Q: What does sX-LDA give for GaInPSb (100) [Pmm2] (14.7 Å thick film)?
A: The calculated band gap is 0.49 eV.

Task: estimate the DFT (r2SCAN) result for Ni substituting for Ir in YIrAl4Si2 [P4/mmm] (1 in 4).
Answer: unit-cell parameter a 4.152 Å, c lattice constant 8.099 Å, doped-site bond distance d_avg, averaged over the 8 nearest neighbours 2.425 Å and volumetric strain based on volume per atom -1.196 %

Q: What does DFT (r2SCAN) give for MgHfTiO5 [Cmc21]?
A: The density is 5.611 g cm⁻³, the average nearest-neighbor distance ⟨d_NN⟩ is 1.944 Å, the unit-cell parameter a is 3.862 Å, the unit cell dimension b is 9.996 Å, the c lattice constant is 10.14 Å and the mean nearest-neighbour (NN) distance of titanium for a coordination number of 6 is 1.995 Å.

Q: What does DFT (r2SCAN) give for the (010) surface of Ga3AlN2As2 [Cm] (5.3 Å film)?
A: The average nearest-neighbor distance ⟨d_NN⟩ is 2.020 Å, the geometric slab thickness excluding atomic radii is 4.522 Å and the shortest interatomic distance d_min is 1.823 Å.

Task: estimate the DFT (r2SCAN) result for Zn4Cu4Hf (100) [I4/mmm] (12.6 Å thick film).
Answer: vacuum work function 4.72 eV

Task: estimate the GAM result for Co5W (10-10) [P-62m] (11.3 Å thick film).
Answer: net spin moment 1.06 μB per atom

Q: What does DFT (PBEsol) give for Cs4Na4Tl4BiSb3 [R3m] (remark: doubtful: the result may have an error that comes from the set-up or the analysis)?
A: The electron band mass is 0.38 mₑ.

Task: estimate the r2SCAN+D3(BJ) result for Os2SrO6 (10-11) [P-31m] (6.8 Å thick film).
Answer: calculated minimum direct band gap 0.248 eV